Calculations on nickel on the germanium site at the undissociated screw dislocation in germanium (Fd-3m, no. 227) (Burgers vector 1/2⟨110⟩, line along ⟨110⟩, core structure: glide set, reconstructed with a double period, one defect per 16.1 Å of line) with HSE06 on r2SCAN geometries (remark: not checked against measurements; an electronic state is unsure) yield a most stable charge state (at the core, Fermi level 48% of the way up the gap) of -1 e, a most stable charge state (in the bulk, Fermi level 48% of the way up the gap) of -1 e, a transition level above the bulk valence band (0/-1, at the core) of 0.30 eV, a transition level above the bulk valence band (0/-1, in the bulk) of 0.10 eV and a transition level above the bulk valence band (-1/-2, in the bulk) of 0.40 eV.

With hybrid DFT (HSE06), we obtain for wurtzite ZnS alloyed with Cd at 33.3% of the cation sites (cell and ions relaxed to zero stress, single Zn32Cd16S48 SQS cell) (remark: not checked against measurements) a lattice constant a of 3.943 Å and a lattice constant c of 6.441 Å.

Calculations on Ba-doped tetragonal (P42/nmc) Hf0.5Zr0.5O2 with Ba on 6.25% of cation sites and compensating vacancies on 3.12% of O sites (epitaxially strained to the (111) plane of the polar phase at +2% biaxial strain, in its own lowest-energy orientation, single Hf15Zr15Ba2O62 SQS) with HSE06 on r2SCAN+rVV10 geometries (remark: the same calculation in r2SCAN+rVV10 missed its lab check; the polar phase is strongly distorted; the tetragonal cell is distorted, and is tetragonal only on average) yield an energy relative to the polar Pca21 film of 7.0 meV per formula unit.

Calculations on a vacancy–B defect pair (Vac_N–B_Al) in 2H-aluminum nitride (spin-polarized, total moment 0 μB at charge state +3 and 1 μB at charge state +2) with DFT (r2SCAN) (remark: such values missed their lab check) yield a relaxation energy (charge +3, from the geometry of charge +2) of 1.22 eV, a Huang Rhys factor (charge +3, from the geometry of charge +2) of 34, an effective phonon energy (charge +3, along the +3/+2 configuration coordinate) of 32 meV, a relaxation energy (charge +2, from the geometry of charge +3) of 1.30 eV, a Huang Rhys factor (charge +2, from the geometry of charge +3) of 33 and an effective phonon energy (charge +2, along the +3/+2 configuration coordinate) of 35 meV.

With hybrid DFT (HSE06), we obtain for a single N-for-O substitution in amorphous-phase InGaZnO4 (O position (host bonds before the defect: Ga 1.92 Å, Zn 2.00 Å, Ga 2.11 Å, In 2.25 Å)) (remark: a learned potential made the glass; not checked against measurements, and a related check on crystals missed; a single hole may be bound too weakly; one site in one model) a transition level below conduction band (+1/0) of 0.64 eV and a transition level above valence band (+1/0) of 1.78 eV.

Calculations on O-vacancy defect near the interface between Si2N2O and Si(001) (within a-Si2N2O, 1.9 Å beyond interface 1, first shell of 2 Si) with hybrid DFT (HSE06) (remark: one site in one model) yield a net spin moment (charge state +1) of 1 μB, a shortest distance across the vacancy, Si-Si (charge state +1) of 4.06 Å and a largest Hirshfeld spin of one atom, on Si (charge state +1) of 0.58 μB.

With B3LYP-D4/C-PCM, we obtain for the second transition state for NH3-assisted hydrolysis of the Si–N bond in the silicon nitride cluster model Si(NH2)2F-N(SiH3)2 in aqueous solution (3 further explicit waters, etchant at 1 mol/L, associative path; at this point: H transfer) a Si-N distance (bond to the leaving group) of 1.769 Å and a magnitude of the imaginary frequency of 651 cm-1.

Calculations on the reaction HCl(g) → Cl(surface) + 1/2 H2(g) on Pd(111) slab, initially bare, with Cl surface coverage of 15.3 atoms per square nanometre (0.79 nm² slab cell) with rev-vdW-DF2//r2SCAN+rVV10 (remark: r2SCAN+rVV10 missed its lab check; a rebuilt layer, which a real surface needn't reach; its electronic state is in doubt; r2SCAN+rVV10's magnetism here may be an artefact) yield a mean reaction energy (from zero up to this coverage) of -0.23 eV.

Calculations on an O atom (bonded to 4 In; 3.75 Å from the defect) at interstitial H (charge -1; as a hydroxyl; nearest metals Zn at 2.6 Å, In at 2.7 Å, In at 3.0 Å, In at 3.1 Å and In at 3.1 Å) in a-In–Ga–Zn–O with cation ratio In:Ga:Zn = 2:1:1 with HSE06 on r2SCAN geometries (remark: such values missed their lab check; a learned potential made the glass; metals trap two of the electrons, and in HSE06 such forms are almost never as stable as charge +1; includes a lasting rearrangement of the glass) yield a quadrupole coupling C_Q of ¹⁷O of 1.22 MHz.

Calculations on a Zn atom (bonded to 4 O; to 5 O without the defect; 2.70 Å from the defect) at an O vacancy holding one H (charge +1; as H on metal; the missing O was bonded to 2 In and 2 Zn; nearest metals Zn at 1.7 Å, In at 2.2 Å, In at 2.5 Å, Zn at 2.7 Å and Ga at 3.2 Å) in a-In–Ga–Zn–O with cation ratio In:Ga:Zn = 1:1:2 with DFT (r2SCAN) (remark: not checked against measurements; a learned potential made the glass; without the cell's charged background, about 0.2 eV higher per unit of positive charge; with the core hole its sign may differ) yield an initial-state Zn 1s binding-energy shift (relative to its element's mean in the defect-free film) of 0.68 eV and an initial-state Zn 1s binding-energy shift (relative to the same atom without the defect) of 0.27 eV.

Calculations on Hf impurity in gold (Fm-3m, no. 225) with RPBE on r2SCAN geometries (remark: the same calculation in r2SCAN missed its lab check on differences between solutes) yield an equilibrium activation energy of diffusion by vacancies, from its most stable site of 1.59 eV.

Calculations on an N vacancy near the interface of a Si3N4 layer on the polar faces of Al0.25Ga0.75N (5.3 Å into the amorphous Si3N4 from interface 2, the N face, (000-1), of Al0.25Ga0.75N against Si3N4, total charge +2, reaction: H in the N vacancy → the vacancy + H on a nearby anion) with hybrid DFT (HSE06) (remark: one path at one site in one model; a route with other bond changes is lower; the products have a lower arrangement; not checked against measurements) yield a reverse barrier of 1.39 eV.